Computed values

DFT-r2SCAN predicts that a (010)-oriented surface of monoclinic PdAu6In2 [C2/m] (6.2 Å film) has a mean nearest-neighbour distance of 2.817 Å, a height difference between the highest and lowest nuclei in the film of 4.531 Å and a separation of the closest pair of atoms of 2.694 Å.
DFT-PBEsol gives a (100)-oriented surface of monoclinic Co3Ni8 [C2/m] (11.3 Å film) a mean nearest-neighbour distance of 2.400 Å, a height difference between the highest and lowest nuclei in the film of 10.72 Å and a separation of the closest pair of atoms of 2.341 Å.
DFT-HSE06 gives a (010)-oriented surface of monoclinic InGaTe3 [P2_1/c] (8.1 Å film) a mean nearest-neighbour distance of 2.619 Å, a height difference between the highest and lowest nuclei in the film of 7.281 Å and a separation of the closest pair of atoms of 2.510 Å.
DFT-r2SCAN predicts that a (11-20)-oriented surface of rhombohedral PtAuBi2 [R-3m] (8.0 Å film) has a mean nearest-neighbour distance of 2.767 Å, a height difference between the highest and lowest nuclei in the film of 6.018 Å and a separation of the closest pair of atoms of 2.709 Å.
DFT-PBEsol predicts that the (0001) surface of VSn2 [P6422] (12.1 Å film) (remark: doubtful) has a mean nearest-neighbour distance of 2.797 Å, a height difference between the highest and lowest nuclei in the film of 10.10 Å and a separation of the closest pair of atoms of 2.721 Å.
DFT-r2SCAN predicts that a (11-20)-oriented surface of hexagonal YScCSe [P6_3mc] (3.6 Å film) has a mean nearest-neighbour distance of 2.289 Å, a height difference between the highest and lowest nuclei in the film of 2.531 Å and a separation of the closest pair of atoms of 2.090 Å.
DFT-PBEsol gives a (11-20)-oriented surface of rhombohedral Ba2PtAl2 [R-3m] (8.6 Å film) a mean nearest-neighbour distance of 2.801 Å, a height difference between the highest and lowest nuclei in the film of 7.495 Å and a separation of the closest pair of atoms of 2.497 Å.
DFT-HSE06 predicts that a (010)-oriented surface of monoclinic YSeO3F [P2_1/m] (14.0 Å film) has a mean nearest-neighbour distance of 1.861 Å, a height difference between the highest and lowest nuclei in the film of 12.81 Å and a separation of the closest pair of atoms of 1.660 Å.
DFT-r2SCAN gives a (11-20)-oriented surface of hexagonal Co3Zn [P-6m2] (7.5 Å film) a mean nearest-neighbour distance of 2.400 Å, a height difference between the highest and lowest nuclei in the film of 6.599 Å and a separation of the closest pair of atoms of 2.359 Å.
DFT-PBEsol gives a (010)-oriented surface of monoclinic Bi3SbSe6 [P2_1/m] (8.2 Å film) a mean nearest-neighbour distance of 2.681 Å, a height difference between the highest and lowest nuclei in the film of 6.640 Å and a separation of the closest pair of atoms of 2.611 Å.
DFT-r2SCAN gives a (110)-oriented surface of tetragonal Zr2Ni2GeSb [I-42d] (4.2 Å film) a mean nearest-neighbour distance of 2.436 Å, a height difference between the highest and lowest nuclei in the film of 2.629 Å and a separation of the closest pair of atoms of 2.367 Å.
DFT-PBEsol predicts that the (001) surface of PdNi4 [C2/m] (10.6 Å film) has a mean nearest-neighbour distance of 2.428 Å, a height difference between the highest and lowest nuclei in the film of 9.457 Å and a separation of the closest pair of atoms of 2.408 Å.
DFT-PBEsol gives a (100)-oriented surface of monoclinic FeIr2 [C2/m] (14.0 Å film) (remark: not the ground state) a mean nearest-neighbour distance of 2.540 Å, a height difference between the highest and lowest nuclei in the film of 12.60 Å and a separation of the closest pair of atoms of 2.502 Å.
DFT-r2SCAN gives a (010)-oriented surface of monoclinic CuMnBiSe3 [P2_1/m] (7.8 Å film) (remark: not the ground state) a mean nearest-neighbour distance of 2.505 Å, a height difference between the highest and lowest nuclei in the film of 7.334 Å and a separation of the closest pair of atoms of 2.321 Å.
DFT-r2SCAN gives a (110)-oriented surface of CsCl-type LaTl (8.3 Å film) a mean nearest-neighbour distance of 3.446 Å, a height difference between the highest and lowest nuclei in the film of 5.800 Å and a separation of the closest pair of atoms of 3.445 Å.
DFT-r2SCAN predicts that a (10-10)-oriented surface of trigonal LaAg3Sb2 [P-3m1] (4.0 Å film) has a mean nearest-neighbour distance of 2.817 Å, a height difference between the highest and lowest nuclei in the film of 2.519 Å and a separation of the closest pair of atoms of 2.713 Å.